[r2SCAN shifted to the HSE06 gap] BaNb2O6 (space group No. 162): E_onset (direct absorption, α = 1/μm) = 5.18 eV, calculated energy difference ΔE (absorption onset minus band gap) = 0.25 eV, E_onset (direct absorption, α = 10/μm) = 5.50 eV, α at 589 nm (direct transitions only) = 0.00 per μm, ideal solar cell efficiency for a 0.5 μm thick absorber with direct absorption only = 0.0 %
[r2SCAN shifted to the HSE06 gap] RbCuHF6 (space group No. 1): E_onset (direct absorption, α = 1/μm) = 3.09 eV, calculated energy difference ΔE (absorption onset minus band gap) = 0.00 eV, E_onset (direct absorption, α = 10/μm) = 3.26 eV, α at 589 nm (direct transitions only) = 0.00 per μm, ideal solar cell efficiency for a 0.5 μm thick absorber with direct absorption only = 3.5 %
[r2SCAN shifted to the HSE06 gap] La2O2(SeO4) (space group No. 15): E_onset (direct absorption, α = 1/μm) = 5.43 eV, calculated energy difference ΔE (absorption onset minus band gap) = 0.20 eV, E_onset (direct absorption, α = 10/μm) = 5.83 eV, α at 589 nm (direct transitions only) = 0.00 per μm, ideal solar cell efficiency for a 0.5 μm thick absorber with direct absorption only = 0.0 %
[r2SCAN shifted to the HSE06 gap] As2Te2O9 (space group Cc): E_onset (direct absorption, α = 1/μm) = 4.67 eV, calculated energy difference ΔE (absorption onset minus band gap) = 0.21 eV, E_onset (direct absorption, α = 10/μm) = 4.91 eV, α at 589 nm (direct transitions only) = 0.00 per μm, ideal solar cell efficiency for a 0.5 μm thick absorber with direct absorption only = 0.0 %
[r2SCAN+rVV10 shifted to the HSE06 gap] C12H24Si3 (space group No. 43): E_onset (direct absorption, α = 1/μm) = 5.95 eV, calculated energy difference ΔE (absorption onset minus band gap) = 0.08 eV, E_onset (direct absorption, α = 10/μm) = 5.96 eV, α at 589 nm (direct transitions only) = 0.00 per μm, ideal solar cell efficiency for a 0.5 μm thick absorber with direct absorption only = 0.0 %
[r2SCAN shifted to the HSE06 gap + spin-orbit coupling] LiPb2GaCl6 (space group No. 146): E_onset (direct absorption, α = 1/μm) = 3.04 eV, calculated energy difference ΔE (absorption onset minus band gap) = 0.22 eV, E_onset (direct absorption, α = 10/μm) = 3.91 eV, α at 589 nm (direct transitions only) = 0.00 per μm, ideal solar cell efficiency for a 0.5 μm thick absorber with direct absorption only = 3.6 %
[r2SCAN shifted to the HSE06 gap] SrReO4Cl (space group C2/m): E_onset (direct absorption, α = 1/μm) = 3.94 eV, calculated energy difference ΔE (absorption onset minus band gap) = 0.45 eV, E_onset (direct absorption, α = 10/μm) = 4.49 eV, α at 589 nm (direct transitions only) = 0.00 per μm, ideal solar cell efficiency for a 0.5 μm thick absorber with direct absorption only = 0.1 %
[r2SCAN shifted to the HSE06 gap] SrGaH5 (space group No. 62): E_onset (direct absorption, α = 1/μm) = 4.81 eV, calculated energy difference ΔE (absorption onset minus band gap) = 0.21 eV, E_onset (direct absorption, α = 10/μm) = 5.10 eV, α at 589 nm (direct transitions only) = 0.00 per μm, ideal solar cell efficiency for a 0.5 μm thick absorber with direct absorption only = 0.0 %
[r2SCAN+rVV10 shifted to the HSE06 gap] C18H17ClFNOS (space group No. 4): E_onset (direct absorption, α = 1/μm) = 3.90 eV, calculated energy difference ΔE (absorption onset minus band gap) = 0.03 eV, E_onset (direct absorption, α = 10/μm) = 4.03 eV, α at 589 nm (direct transitions only) = 0.00 per μm, ideal solar cell efficiency for a 0.5 μm thick absorber with direct absorption only = 0.1 %
[r2SCAN shifted to the HSE06 gap] BaSnTeO6 (space group P312): E_onset (direct absorption, α = 1/μm) = 5.24 eV, calculated energy difference ΔE (absorption onset minus band gap) = 0.66 eV, E_onset (direct absorption, α = 10/μm) = 5.59 eV, α at 589 nm (direct transitions only) = 0.00 per μm, ideal solar cell efficiency for a 0.5 μm thick absorber with direct absorption only = 0.0 %
[r2SCAN+U+rVV10 shifted to the HSE06 gap] KNaFeCl4 (space group No. 4): E_onset (direct absorption, α = 1/μm) = 4.08 eV, calculated energy difference ΔE (absorption onset minus band gap) = 0.31 eV, E_onset (direct absorption, α = 10/μm) = 5.49 eV, α at 589 nm (direct transitions only) = 0.00 per μm, ideal solar cell efficiency for a 0.5 μm thick absorber with direct absorption only = 0.0 %
[r2SCAN shifted to the HSE06 gap] TiP2O7 (space group No. 4): E_onset (direct absorption, α = 1/μm) = 4.73 eV, calculated energy difference ΔE (absorption onset minus band gap) = 0.09 eV, E_onset (direct absorption, α = 10/μm) = 4.86 eV, α at 589 nm (direct transitions only) = 0.00 per μm, ideal solar cell efficiency for a 0.5 μm thick absorber with direct absorption only = 0.0 %